DFT results

When a sheet of NbTeSeI2 [C2/m] (2 layers) is calculated with HSEsol, the electron affinity is 3.78 eV.

When the (010) surface of Y2Se2Te [Immm] (thickness t = 8.4 Å) is calculated with r²SCAN, the electron affinity is 3.55 eV.

We ran PBEsol on the (100) surface of CaO2 [Pna2_1] (thickness t = 10.5 Å) and found that its electron affinity is 1.45 eV.

When the (100) surface of Rb2AgVSe4 [Fddd] (5.9 Å film) is calculated with r2SCAN+rVV10, the electron affinity is 3.74 eV.

When the (010) surface of Cs2TiF4Cl2 [C2/m] (thickness t = 6.9 Å) is calculated with r²SCAN, the electron affinity is 3.46 eV.

Experimentally, CdS (P63mc) has an electron affinity of 4.5 eV (approximate value). We ran TASK on the (010) surface of CdS [Pmmn] (6.4 Å film) and found that its electron affinity is 3.08 eV.

We ran r²SCAN on the (100) surface of SrS3 [Aea2] (thickness t = 10.1 Å) and found that its electron affinity is 3.32 eV.

When the (100) surface of SrZnBiSb [I4/mmm] (thickness t = 4.5 Å) is calculated with PBEsol, the electron affinity is 3.94 eV.

When the (100) surface of Na2HgSnSe4 [I-4] (13.5 Å film) is calculated with TM, the electron affinity is 4.04 eV.

Measurements on GeTe (R3m) find an electron affinity of 4.2 eV (2e+20 carriers per cm³, from Al-Al2O3-GeTe junction, tunnelling). We ran r2SCAN+rVV10 on a sheet of GeTe [P2_12_12_1] (2L) and found that its electron affinity is 3.92 eV.

When the (100) surface of CdGaNO [Pca2_1] (thickness t = 11.6 Å) is calculated with SOGGA, the electron affinity is 4.55 eV.

When the (010) surface of BaMg2S3 [Immm] (thickness t = 5.2 Å) is calculated with PBEsol, the electron affinity is 2.60 eV.

We ran TASK on the (100) surface of AuAsO4 [I-4] (thickness t = 12.1 Å) and found that its electron affinity is 5.96 eV.

We ran PBEsol+D3(BJ) on the (100) surface of LaInOSe2 [P4/nmm] (thickness t = 8.2 Å) and found that its electron affinity is 3.22 eV.

We ran r²SCAN on the (100) surface of CdZn4S5 [Imm2] (thickness t = 7.7 Å) and found that its electron affinity is 3.58 eV.

When Te incorporated on the S sublattice (site 2 of 2) in a sheet of HfS2Br2 (sublattice concentration 1/12) is calculated with LDA, the electron affinity is 4.61 eV.